Calculated properties

With r²SCAN, we obtain for W [#223] (A15, [110](001) shear, all other σij = 0) (remark: the structure may change to another form before the highest stress; past the first instability in r2SCAN) a W–W distance for the most elongated W–W neighbor pair under 29.8% shear strain of 3.130 Å, a W–W distance for the most elongated W–W neighbor pair under 31.5% shear strain of 3.144 Å, a W–W distance for the most elongated W–W neighbor pair under 35% shear strain of 3.181 Å, a W–W distance for the most elongated W–W neighbor pair under 38.5% shear strain of 3.234 Å, a W–W distance for the most elongated W–W neighbor pair under 42% shear strain of 3.310 Å and a W–W distance for the most elongated W–W neighbor pair under 43.8% shear strain of 3.359 Å.